Calculated properties

At the r2SCAN meta-GGA level, an O atom (bonded to 1 In, 1 Ga and 1 Zn; 2.87 Å from the defect) at interstitial H (charge -1; as H on metal; nearest metals Ga at 1.6 Å, Ga at 2.1 Å, Zn at 3.3 Å, In at 3.3 Å and Ga at 3.3 Å) in amorphous InGaZnO$_4$ (remark: not checked against measurements; a learned potential made the glass; usually not the lowest form at this charge; without the cell's charged background, about 0.2 eV higher per unit of positive charge; with the core hole its sign may differ) shows an initial-state O 1s binding-energy shift (relative to its element's mean in the defect-free film) of -0.47 eV and an initial-state O 1s binding-energy shift (relative to the same atom without the defect) of -0.23 eV.